Calculated properties

According to LDA, Hf2Mo2C3N (R3m) has a volume of 10.8 Å³/atom.

When Ni3Mn (Pm-3m) is measured, the ordered moment is 3.18 μB (for Mn, ordered alloy, average Mn moment). At the GGA-PBEsol level, L12 Ni3Mn (Pm-3m) shows a density of states within about 0.2 eV of the Fermi level of 1.149 states/eV per atom, a mean Fermi velocity of 2.380 10⁵ m/s, a spin polarisation near the Fermi level of 12.45 % and a largest spin moment on one atom of 3.067 μB.

According to GGA-PBE, Hf3NbC4 (Pm-3m) (P = 16 GPa) has a volume of 11.5 Å³/atom.

According to GGA-PBE, hafnium germanate (P-4m2) has a formation energy of -2.29 eV/atom.